DFT results

Compound, Symmetry, Case, Method, Remark, Result
CoIr₂, -, "(110) slab, ~9 Å thick ({100} of the parent cubic lattice), outermost Co replaced by Ni", r2SCAN meta-GGA, -, D(E) averaged from about 0.2 eV below to about 0.2 eV above EF 1.135 states/eV per atom; spin polarization P close to the Fermi level 1.62 %; largest on-site spin moment 1.823 μB
AlSc₆N₇, No. 12, "neutral vacancy on the N sublattice (site 4 of 4), supercell size: 42 atoms, reference: pure elements", r2SCAN meta-GGA, -, formation energy 3.34 eV
Ni₃Rh(111) slab, No. 221, 8.2 Å thin film, HSEsol, doubtful: it includes the strain energy of another functional's geometry, γ_surf 1.52 J/m^2
TiSn3S6Se2, R-3m, "neutral Se-on-Sn antisite, 24-atom cell, from the pure elements", DFT (PBEsol), -, formation energy 1.56 eV
BaCuAlSi2, I-4m2, "As substituting for Si, 1 in 10", r2SCAN+SOC, doubtful: it includes the strain energy of another functional's geometry, ΔE_sub -0.62 eV
La2Ir4AlSn3, P-4m2, -, BEEF-vdW, -, D(E) averaged from about 0.4 eV below to about 0.4 eV above EF 0.633 states/eV per atom
ZnRu₄Hf₅, No. 123, -, r2SCAN meta-GGA, -, a-axis length 3.230 Å; cell length c 16.31 Å
Ti₃B₄, No. 71, "substitutional Br on the B site (3-fold site), 12.5% Br-doped", DFT-LDA, -, D(E) averaged from about 0.4 eV below to about 0.4 eV above EF 0.328 states/eV per atom
AlPtCo₅W, No. 38, -, optPBE-vdW, -, total magnetic moment per atom 0.46 μ_B/atom
CrTa₃C₄, No. 123, "substitutional vanadium on the Cr site, site fraction 1/4", DFT (PBEsol), -, ΔE_sub -1.32 eV
PtSi, -, "(110) slab, film thickness ~8 Å", HISS, -, E_vac − EF 4.97 eV
SnIn₂Pd₂RhY₃, No. 8, "neutral Sn-on-In antisite, 27-atom supercell", r2SCAN meta-GGA, -, D(E) averaged from about 0.4 eV below to about 0.4 eV above EF 0.580 states/eV per atom